Simulation summary

cubic Ag2O in Pn-3m, (111) surface, 10.9 Å film; r2SCAN; ionisation energy: 5.06 eV
MgZnO2 in Pmn21, (100) surface, 4.9 Å film; PW91; ionisation energy: 5.59 eV
wurtzite MgTe in P63mc, (10-10) surface, 8.0 Å film; HSE06@PBE; ionisation energy: 6.33 eV
In3PAsSb, (100) film, about 9 Å thick ({100} on the underlying tetragonal axes); SCAN; ionisation energy: 4.85 eV
SiO2, (100) film, about 10 Å thick, with S for the outermost O; PBE; ionisation energy: 4.36 eV
PtS2Se2Sn in Pm, monoclinic, two-dimensional structure, 1 layer; rev-vdW-DF2 (remark: doubtful); ionisation energy: 5.50 eV
InS in P63/mmc, hexagonal, two-dimensional structure, 4 layers; LDA; ionisation energy: 6.05 eV
CdSSeZn(11-20) surface in R3m, rhombohedral, 8.1 Å film; PBE0@PBE; ionisation energy: 6.93 eV